DFT results

[ωB97X-D3(BJ)] gas-phase ligand exchange NiH(tmeda)Cl + SiH4 → NiH2(tmeda) + SiH3Cl, tmeda: tetramethylethylenediamine (remark: a ground state's spin is unsure): reacting Ni-Cl bond length in reactant 1 = 2.23 Å, Mayer bond order of the reacting Ni-Cl bond in the first reactant = 0.76, Hirshfeld charge of Ni in the first reactant = 0.18 e